compound	symmetry	system	theory	Bader charge on Cr for defect charge state q = +2 [e]	Bader charge on Cr for defect charge state q = +1 [e]	Bader charge on Cr for defect charge state q = 0 [e]
ordered Mg<sub>0.5</sub>Zn<sub>0.5</sub>O	Pmc2<sub>1</sub>	point defect Cr<sub>Zn</sub>, ordered alloy	r2SCAN	2.00	1.79	1.43